First-principles data

Compound & Space group & System & Method & Remark & Result \\
\hline
the reaction CH3CH(CH3)NC(CH3)NC(CH3)CH3* → CH3CH(CH3)NC(CH3)NC(CH2)CH3* + H* on Cu(111) & - & - & optB88-vdW//rev-vdW-DF2 & not checked against measurements & reaction energy relative to isolated adsorbed species, without coadsorbate interactions -0.12 eV \\
amorphous phase of Ta$_2$O$_5$ & - & reaction Ta-O + H2O → Ta-OH + H-O of one molecule with one Ta-O bond, single 2.06 Å bond picked for low TS energy, attacked Ta 5-fold coordinated by O, leaving O 2-fold coordinated by Ta, bond angle at that O 139° & r2SCAN+rVV10 & barely checked against measurements; a learned potential made the glass; other bonds change too; probably about 0.2 eV too low, to judge by coupled cluster on molecules; the search is unsure in glasses with a metal; includes the molecule's move from another atom, where it may react more easily; the attacked bond doesn't fully break & E$_a$ (from the molecule's lowest state next to the bond) 0.37 eV \\
dissociation of adsorbed HCO into adsorbed CH and O on CHC-precovered Rh(111) (4.0 CHC per nm²) & - & slab area 1.01 × 10⁻¹⁴ cm² per cell & harmonic transition-state theory on RPBE//rev-vdW-DF2 & the surface itself rearranges; the layer rearranges into a lower form than its reference; counts from the reactant's rearranged layer & log10 k$_f$(200 °C) in s⁻¹ -5.1; log10 k$_f$(300 °C) in s⁻¹ -1.9; log10 k$_f$(400 °C) in s⁻¹ 0.3 \\
gaseous Y(EtCp)2 & - & name: bis(ethylcyclopentadienyl)yttrium & ωB97M-V//ωB97X-D3(BJ) & not checked against measurements; spin-contaminated & vertical EA 0.14 eV; adiabatic electron affinity (AEA) 0.28 eV; vertical detachment energy (VDE) of the anion 0.26 eV \\
a-Si$_3$N$_4$ with 4.3 NH$_2$/nm² and 4.3 NH/nm² & - & reaction [C5HF6O2]* + MoO2Cl2 → Cl* + [C5HF6O2]MoO2Cl at a full inhibitor layer of hexafluoroacetylacetone (enol) (bound by Hhfac + NH2* → C5HO2F6* + NH3; 1.7 per nm²), 1.16 nm² of surface per supercell & rev-vdW-DF2//r2SCAN+rVV10 & not checked against measurements; its edge-sharing tetrahedra may be unusually reactive; one patch of a glass that a learned potential made; the slab has a lower form & ΔE‡ relative to the separated reactants 1.39 eV; E$_{TS}$ − E$_{IS}$, with the adsorbed state as initial state (IS) 1.72 eV; reaction energy to the adsorbed products, relative to the separated reactants 0.06 eV; overall energy change of reaction from isolated reactants to isolated products 0.50 eV \\
amorphous Ga-Zn-O with Ga:Zn = 1:5 & - & Zn atom (bonded to 4 O at 1.92 to 2.04 Å), defect-free, melt-quenched sample 2 & HSE06 on r2SCAN geometries & such values missed their lab check; a learned potential made the glass & ⁶⁷Zn quadrupole coupling C_Q (eQV_zz/h) 28.2 MHz \\
amorphous multicomponent oxide with In, Ga and Zn cations in a mole ratio of 10:1:1 & - & O atom (bonded to 4 In; 3.49 Å from the defect) at interstitial H (charge -1; as a hydroxyl; nearest metals In at 2.6 Å, Ga at 2.7 Å, In at 2.7 Å, In at 3.1 Å and Zn at 3.2 Å) & HSE06 on r2SCAN geometries & such values missed their lab check; a learned potential made the glass; metals trap two of the electrons, and in HSE06 such forms are almost never as stable as charge +1; includes a lasting rearrangement of the glass; the sign means little, as η is near 1 & ¹⁷O quadrupolar coupling constant C_Q 1.81 MHz \\
(101) surface of α-cristobalite SiO$_2$ with a single-silanol density of 4.9 nm⁻² & - & adsorbed product of the step O-WF5* + BEt3 → O-WEtF4* + BEt2F (earlier: WF6 binds at O-H and loses F as HF), adsorbate coverage of 0.61 per nm² & r2SCAN on r2SCAN+rVV10 geometries & the product may have lower forms & adsorbate-induced vacuum level shift relative to the adsorbate-free surface 0.08 eV \\
the gas-phase reaction Y(OiPr)3 → Y(OiPr)2 + OiPr & - & - & ωB97M-V//PBE0-D3(BJ) & not checked against measurements & reaction enthalpy for bond cleavage at 298 K 468.2 kJ mol⁻¹; Gibbs free energy of reaction at 298 K and 1 bar 420 kJ mol⁻¹; Gibbs free energy of reaction at 500 K and 1 bar 384 kJ mol⁻¹; Gibbs free energy of reaction at 700 K and 1 bar 348 kJ mol⁻¹ \\
elementary step H$_2$O* + I* → HI* + OH* on W(110) & - & - & rev-vdW-DF2 & this method missed its lab check & barrier height from the separately adsorbed reactants 1.19 eV \\
a-InGaZnO$_4$ at a low density of 5.53 g/cm³ & - & O atom (bonded to 1 In, 1 Ga and 1 Zn; to 2 In, 1 Ga and 1 Zn without the defect; 3.47 Å from the defect) at an O vacancy holding two H (charge 0; as two H on metals; the missing O was bonded to 3 In and 1 Ga; nearest metals Ga at 1.9 Å, In at 2.3 Å, In at 2.4 Å, In at 2.8 Å and In at 3.6 Å) & HSE06 on r2SCAN geometries & such values missed their lab check; a learned potential made the glass; includes a lasting rearrangement of the glass & ¹⁷O quadrupolar coupling constant C_Q 3.70 MHz \\
wurtzite AlN with Mg on 12.5% of the cation sites and Mo on 4.17% of the cation sites & - & stress-free, one quasi-random Al40Mg6Mo2N48 cell & r2SCAN+rVV10 & this method missed its lab check & square of the thickness-mode electromechanical coupling factor k$_t$ 10.6 % \\
HfZrO4 & Pc & W on Hf's site, net spin 0 μB at charge +2 and 1 μB at charge +1 & DD-r2SCAN & such values missed their lab check & vertical emission energy for radiative capture of an electron by the defect in charge state +2 2.00 eV; vertical photoionization energy for electron emission from charge state +1 3.99 eV \\
hexagonal La$_2$O$_3$(0001) hydroxylated to 10.0 OH groups/nm² & - & surface O atom (bonded to H and 2 La, and to Hf of the adsorbate; 0.1 Å above the adsorbate-free surface's top heavy atom) beside the adsorbed product of the step O-H* + Hf(NMe2)4 → O-Hf(NMe2)3* + HNMe2, adsorbate coverage of 0.83 per nm² & r2SCAN ΔSCF on r2SCAN+rVV10 geometries & its lab check passed, but had no case like this; one of several forms of this termination; the surface is metastable, as it has a lower form; the substrate's O line converged slowly; the product may have lower forms; a little less sure, as it converged slowly & binding energy offset of the oxygen 1s photoemission peak from the substrate's own peak 2.76 eV; final-state relaxation term in BE(O 1s) − BE(substrate O 1s) 1.34 eV \\
the first intermediate in the aqueous cleavage of the Al-O bond of Al(OH)2(H2O)-OAl(OH)2(H2O) (a cluster model of Al2O3) by oxalic acid & - & 3 further explicit waters, etchant at 1 mol/L, a path on which the metal first binds the new group; at this point: with the bond whole and a new group other than water on the metal & ωB97M-V/SMD//B3LYP-D4 & - & Al–O(leaving group) Wiberg bond index 0.40; intrinsic atomic orbital (IAO) charge on the Al center 1.57 e; IAO-derived partial atomic charge on the O being displaced -0.89 e \\
Ni diffusion in bulk fcc Ag & - & - & RPBE & the same calculation in r2SCAN missed its lab check & vacancy-mediated migration barrier of substitutional Ni on Ag sites, as an Ni–vacancy pair 0.82 eV; migration barrier of the Ni interstitial or interstitialcy 0.45 eV \\